{"formula": "MoMnFeGa", "sg": "F-43m", "xc": "DFT-PBEsol", "heat of formation [eV per atom]": -0.13}
{"formula": "Mg2Sc6O", "sg": "Fm-3m", "xc": "DFT (r2SCAN)", "heat of formation [eV per atom]": -0.72}